{"formula": "orthorhombic AlGa2P3", "sg": "C222", "case": "(010) biaxial strain, ε = +1.5%", "xc": "DFT (PBE)", "directional harmonic mean hole mass ⟨1/m_h*⟩⁻¹ [m₀]": 0.251, "ΔE vs. the undeformed cell [meV atom⁻¹]": 3.562, "mean in-plane normal stress in the tension-positive convention [GPa]": 1.868}
{"formula": "tetragonal ordered Sn0.5Si0.5S2", "sg": "I-4", "xc": "PBE+D3(BJ)", "directional harmonic mean hole mass ⟨1/m_h*⟩⁻¹ [m₀]": 0.792}
{"formula": "tetragonal zirconium germanate (ZrGeO4)", "sg": "P-4m2", "xc": "DFT (PBE)", "remark": "doubtful", "directional harmonic mean hole mass ⟨1/m_h*⟩⁻¹ [m₀]": 1.604}
{"formula": "ZrOS", "sg": "P3m1", "xc": "r2SCAN meta-GGA", "directional harmonic mean hole mass ⟨1/m_h*⟩⁻¹ [m₀]": 0.511}